Computed values

[r2SCAN] tetragonal Al4CuMo (I4/mmm, #139): electron-phonon resistivity at 300 K = 11 uOhm cm
[r2SCAN] monoclinic vanadium monosulfide (VS) (Cm, #8): electronic DOS in a window of about ±0.2 eV centered on the Fermi energy = 0.471 states/eV per atom, Fermi-surface average of v_F = 1.562 10⁵ m/s